## Ta(Cu) Σ3 (112)/[1-10] symmetric tilt grain boundary, bcc Ta host with Cu at the boundary, solute swapped for a Ta atom 3.4 Å from the plane of the boundary, one per 0.80 nm² of boundary area
r2SCAN results
remark: this method missed its lab check
ΔE_seg (bulk Ta substitutional reference, negative = exothermic segregation): 0.09 eV